Simulation summary

Mg at the bcc W Σ5 (310)[001] symmetric tilt GB (substituted for W where the boundary is most open, one solute atom per 0.79 nm² of grain boundary) was studied in r2SCAN (remark: this method missed its lab check), where its segregation energy from a substitutional site in bulk W (negative if bound) equals -0.24 eV.